the reaction CCCHCHCC* + O* → CCCHCCC* + OH* on Mo(321) by r2SCAN+rVV10//rev-vdW-DF2 (remark: the same calculation in rev-vdW-DF2 missed its lab check; a much lower path may exist) → activation energy Ea (reference: reactants adsorbed separately) 2.12 eV
reaction CH₃C(C)CC(CH₃)CHO* + O* → CH₃C(C)CC(CH₃)CO* + OH* on the Ru(10-11) surface by r2SCAN+rVV10//rev-vdW-DF2 (remark: the same calculation in rev-vdW-DF2 missed its lab check; a lower path, on which other bonds change too, may exist) → activation energy Ea (reference: reactants adsorbed separately) 1.55 eV